{"formula": "triclinic CaFeV(P2O7)2", "sg": "P1, triclinic", "xc": "r2SCAN+U", "electrons per atom (filled shells, O 2p)": 5.1, "band centre from the valence band top (filled shells, O 2p) [eV]": -4.55}
{"formula": "monoclinic La3Cu2Sn4", "sg": "C2/m, monoclinic", "xc": "r²SCAN", "electrons per atom (filled shells, La 5d)": 2.2, "band centre from the Fermi level (filled shells, La 5d) [eV]": -2.14, "electrons per atom (filled shells, La 4f)": 0.1, "band centre from the Fermi level (filled shells, La 4f) [eV]": -1.62, "electrons per atom (filled shells, Cu 3d)": 9.7, "band centre from the Fermi level (filled shells, Cu 3d) [eV]": -3.16}